SevenNet-l3i5 (machine-learned potential) predicts that intermetallic CdNi2Al [P4/mmm, #123] has an E_form of -0.3 eV/atom. PBEsol predicts that the cadmium mercury telluride Cd5Hg2Te7 [R3m, #160] has a V/N of 34 Å³/atom. PBE0 gives LaScAl2O6 [P-3m1] (+1% uniaxial strain along [11-20]) a calculated band gap E_g of 5.8 eV. r2SCAN predicts that CuGaSiTe4 [I-4, #82] has a θ_D from elastic constants of 216.0 K. HSE06+D3(BJ) gives C16H14IN3O2 [P1, #1] a calculated direct band gap of 4.014 eV. LDA gives ordered InP0.2Sb0.8 [Cmmm, #65] (at p = 2 GPa) a density of states within about 0.2 eV of the Fermi energy of 0.480 states/eV per atom. PET-OMat-S (machine-learned potential) predicts that TaPd4Au3 [I4/mmm] has a V/N of 16 Å³/atom. HSE06 predicts that BGa2InP4 [Imm2, #44] has a ΔE vs. Amm2 order of -24.05 meV atom⁻¹.